r²SCAN gives BaLaZnRuO<sub>6</sub> [P1] an effective mass of holes at 17° to the b-axis of 3.7 mₑ, a hole effective mass m<sub>h</sub>* at 18° from [001] of 5.5 mₑ and an effective hole mass along a direction tilted 2° from the normal to the b–c plane of 33 mₑ.

r²SCAN predicts that Al<sub>2</sub>SeO<sub>6</sub> [Pnnm] has a bulk modulus B of 178 GPa.

r²SCAN gives wurtzite lithium bromide a distance to the convex hull of 0.0 meV/atom, an E<sub>coh</sub> of 3.20 eV per atom and a mass density of 2.88 g/cc. In experiments on LiBr (Fm-3m), the cohesive energy is 149 kcal/mol and the density is 3450 kg/m³ (298 K).

r²SCAN predicts that La<sub>2</sub>InAl<sub>2</sub> [P4/mbm] has a N(E<sub>F</sub>) of 0.93 per eV per atom.